Calculated properties

formula; space group; case; functional; remark; result
lithium oxide chloride (Li3OCl); Pm-3m, No. 221; fluorine dopant on an oxygen site (F_O), 1 in every 8 substituted; AM05; doubtful: the moment doesn't fit the electron count, so bands are partly filled on this k-mesh; "net spin magnetization integrated over the cell 0.628 Bohr magnetons; maximum local spin moment 0.010 Bohr magnetons"
Cs2SrV4O12; P4/mmm, No. 123; fluorine dopant on an oxygen site (F_O) (2-fold site), 8.33% F doping; PBEsol; -; "net spin magnetization integrated over the cell 1 Bohr magnetons; maximum local spin moment 0.366 Bohr magnetons"
WSeTe; -; neutral W vacancy in a sheet, 36-atom cell; r2SCAN; doubtful: the moment doesn't fit the electron count, so bands are partly filled on this k-mesh; "net spin magnetization integrated over the cell 2.5 Bohr magnetons; maximum local spin moment 0.193 Bohr magnetons"
Mg3ZnO4; Cmmm, No. 65; gold dopant on a zinc site (Au_Zn), 1 in every 4 substituted; PBE+D3(BJ); -; "net spin magnetization integrated over the cell 1 Bohr magnetons; maximum local spin moment 0.481 Bohr magnetons"
manganese monosulfide (MnS); R-3m, No. 166; cadmium dopant on a manganese site (Cd_Mn), 1 in every 14 substituted; optB88-vdW; -; "net spin magnetization integrated over the cell 5 Bohr magnetons; maximum local spin moment 4.317 Bohr magnetons"
BaFe2S4; P6_3, No. 173; cobalt dopant on an iron site (Co_Fe), 1 in every 8 substituted; PBEsol; -; "net spin magnetization integrated over the cell 1 Bohr magnetons; maximum local spin moment 2.648 Bohr magnetons"
MnSe; R-3m; Bi substituting for Se, 1 in 14; PBEsol; doubtful; "net spin magnetization integrated over the cell 0.471 Bohr magnetons; maximum local spin moment 4.063 Bohr magnetons"
layered hexagonal aluminium nitride; -; oxygen dopant on a nitrogen site (O_N), 1 in every 24 substituted; WC; doubtful; "net spin magnetization integrated over the cell 0.000 Bohr magnetons; maximum local spin moment 0.000 Bohr magnetons"
Mg3Al2O6; R3m, No. 160; antimony dopant on a magnesium site (Sb_Mg) (site 2 of 3), 1 in every 12 substituted; PBE; -; "net spin magnetization integrated over the cell 1 Bohr magnetons; maximum local spin moment 0.404 Bohr magnetons"
Mg2AsI; R3m, No. 160; neutral arsenic vacancy defect (v_As), 28-atom supercell; HSEsol; doubtful; net spin magnetization integrated over the cell 1 Bohr magnetons
Al2SeS; -; antimony dopant on a selenium site (Sb_Se) in a sheet, 1 in every 9 substituted; HSE06; doubtful; net spin magnetization integrated over the cell 1 Bohr magnetons
In4TeSeS2; P3m1; neutral In-on-S antisite (site 1 of 2), 32-atom cell; HSE06; doubtful; net spin magnetization integrated over the cell 1 Bohr magnetons
Ge5Si7; P3m1, No. 156; gallium dopant on a silicon site (Ga_Si) (site 6 of 7), 1 in every 21 substituted; r2SCAN; doubtful; "net spin magnetization integrated over the cell 0.294 Bohr magnetons; maximum local spin moment 0.015 Bohr magnetons"
Ge5SiN8; R-3m, No. 166; bismuth dopant on a germanium site (Bi_Ge) (4-fold site), 1 in every 10 substituted; PBEsol+D3; doubtful; "net spin magnetization integrated over the cell 0.319 Bohr magnetons; maximum local spin moment 0.042 Bohr magnetons"
Zn4S3Se; P3m1, No. 156; neutral zinc vacancy defect (v_Zn) (site 4 of 4), 32-atom supercell; PBEsol; doubtful: the moment doesn't fit the electron count, so bands are partly filled on this k-mesh; "net spin magnetization integrated over the cell 0.802 Bohr magnetons; maximum local spin moment 0.119 Bohr magnetons"
ZrO2; P42/nmc; Cl substituting for O, 1 in 16; PBEsol; doubtful; "net spin magnetization integrated over the cell 1.002 Bohr magnetons; maximum local spin moment 0.321 Bohr magnetons"
W2Mo2S7Te; P3m1, No. 156; antimony dopant on a tungsten site (Sb_W) (next to 6 S), 1 in every 6 substituted; PBEsol; doubtful; "net spin magnetization integrated over the cell 0.113 Bohr magnetons; maximum local spin moment 0.048 Bohr magnetons"
zinc-blende cadmium(II) telluride; -; antimony dopant on a cadmium site (Sb_Cd), 1 in every 16 substituted; r2SCAN; -; "net spin magnetization integrated over the cell 0.926 Bohr magnetons; maximum local spin moment 0.215 Bohr magnetons"
MnZnS2; Cm; neutral Zn vacancy, 32-atom cell; r2SCAN; doubtful; "net spin magnetization integrated over the cell 0.242 Bohr magnetons; maximum local spin moment 4.096 Bohr magnetons"
SnSSe; P3m1, No. 156; antimony dopant on a selenium site (Sb_Se), doped at 1 in 9, biaxially strained by -1.2% in the (0001) plane; HSEsol; doubtful; net spin magnetization integrated over the cell 1 Bohr magnetons
Ca4Te3Se; Pm-3m, No. 221; neutral selenium vacancy defect (v_Se), 32-atom supercell; PBE; doubtful: the moment doesn't fit the electron count, so bands are partly filled on this k-mesh; "net spin magnetization integrated over the cell 1.193 Bohr magnetons; maximum local spin moment 0.013 Bohr magnetons"
WMoSTe3; P3m1; neutral Te vacancy (site 3 of 3), 24-atom cell; rVV10; doubtful: the moment doesn't fit the electron count, so bands are partly filled on this k-mesh; "net spin magnetization integrated over the cell 1.554 Bohr magnetons; maximum local spin moment 0.345 Bohr magnetons"
ScGaN2; P3m1, No. 156; neutral scandium vacancy defect (v_Sc), 36-atom supercell; r2SCAN; -; "net spin magnetization integrated over the cell 3.001 Bohr magnetons; maximum local spin moment 0.562 Bohr magnetons"
Ge2Si; P3m1, No. 156; neutral silicon vacancy defect (v_Si) (site 2 of 2), 24-atom supercell; LDA; -; "net spin magnetization integrated over the cell 0.000 Bohr magnetons; maximum local spin moment 0.000 Bohr magnetons"
chalcopyrite AGS; I-42d, No. 122; zinc dopant on a gallium site (Zn_Ga), 1 in every 8 substituted; PBE; doubtful: the moment doesn't fit the electron count, so bands are partly filled on this k-mesh; "net spin magnetization integrated over the cell 0.723 Bohr magnetons; maximum local spin moment 0.040 Bohr magnetons"
Hf2Sn2S3Se5; Pm, No. 6; chlorine dopant on a selenium site (Cl_Se) (site 2 of 5), 1 in every 10 substituted; PBE+D3(BJ); doubtful; "net spin magnetization integrated over the cell 0.370 Bohr magnetons; maximum local spin moment 0.059 Bohr magnetons"
NiBrI; R3m, No. 160; chlorine dopant on a bromine site (Cl_Br), 1 in every 8 substituted; vdW-DF; -; "net spin magnetization integrated over the cell 0.000 Bohr magnetons; maximum local spin moment 1.317 Bohr magnetons"
HfZr2GeO8; Pm, No. 6; niobium dopant on a zirconium site (Nb_Zr) (site 1 of 2), 1 in every 4 substituted; r2SCAN; -; "net spin magnetization integrated over the cell 1 Bohr magnetons; maximum local spin moment 0.359 Bohr magnetons"
CoCuAl; F-43m, No. 216; manganese dopant on a copper site (Mn_Cu), 1 in every 8 substituted; PBEsol; doubtful; net spin magnetization integrated over the cell 5.361 Bohr magnetons
Zr2TiSnN4Cl4; Fmm2, No. 42; antimony dopant on a zirconium site (Sb_Zr), 1 in every 6 substituted; r2SCAN+D3(BJ); -; "net spin magnetization integrated over the cell 1 Bohr magnetons; maximum local spin moment 0.109 Bohr magnetons"
ScGaAl2N4; Pm, No. 6; oxygen dopant on a nitrogen site (O_N) (next to 1 Al, 2 Ga and 1 Sc), doped with 25% O, biaxially strained by +1.6% in the (001) plane ({10-10} in parent hexagonal indices); r2SCAN; -; "net spin magnetization integrated over the cell 0.932 Bohr magnetons; maximum local spin moment 0.163 Bohr magnetons"
hafnium(IV) silicate (HfSiO4); I4_1/amd, No. 141; niobium dopant on a hafnium site (Nb_Hf), 12.5% Nb doping; PBE; -; net spin magnetization integrated over the cell 1 Bohr magnetons